DFT results

| formula | symmetry | system | theory | rigidity modulus [GPa] | E [GPa] |
|---|---|---|---|---|---|
| cubic Li1 Mg1 Pt1 Sn1 | F-43m | - | PBE | 39 | 101 |
| cubic Mg1 Os2 W1 | Fm-3m | - | r2SCAN | 153 | 388 |
| orthorhombic Si8 Ti3 Zr1 | Pmm2 | - | r2SCAN | 111.6 | 262 |
| cubic Lu1 Os2 | Fd-3m | - | r2SCAN | 40 | 113 |
| layered perovskite NaLaTiO4 | - | - | r2SCAN | 55 | 144 |
| tetragonal Al4 Ca1 Ir1 Si2 | P4/mmm | - | r2SCAN | 58.8 | 148 |
| orthorhombic Hf1 Mo5 Si4 | Amm2 | - | PBE | 99 | 255 |
| cubic F6 K2 Li1 Y1 | Fm-3m | - | r2SCAN | 21 | 54 |
| TlUS3 | Pnma | - | r2SCAN+rVV10 | 15.6 | 40.1 |
| Li2ZnGe3 | P3m1 | - | r2SCAN | 33 | 83 |
| tetragonal H1 N1 O2 Th2 | P-4m2 | - | r2SCAN | 83 | 213 |
| RbNbMoO4 | Pm | no spin | r2SCAN+rVV10 | 57.2 | 147 |